* SiH₄/C54-TiSi₂(111) (Si termination, N(CH₃)₂ precoverage 3.7 nm⁻²), supercell area of 1.36 nm²: rev-vdW-DF2 (remark: an adsorbed state may be short-lived; it may split as it lands) Si-H bond length within the adsorbate 1.49 Å